Calculated properties

Task: estimate the r2SCAN+rVV10 result for benzene adsorbed on bare cubic TaN(100), distorted (molecular adsorbate, areal density 0.65 nm⁻²) (remark: the thin slab distorts; the surface is metastable, as it has a lower form).
Answer: shortest bond from adsorbate C to surface Ta 2.29 Å, largest change in C-C bond length on adsorption 0.100 Å and largest change in C-H bond length on adsorption 0.012 Å